Simulation summary

| crystal | space group | theory | remark | energy of mixing ΔE_mix (reference states: HfZrGe2O8 and HfZrTi2O8, both in space group I-4) [meV/atom] |
|---|---|---|---|---|
| tetragonal HfZrTiGeO8 | I-4, tetragonal | DFT-PBEsol | doubtful: it includes the strain energy of another functional's geometry | -8.357 |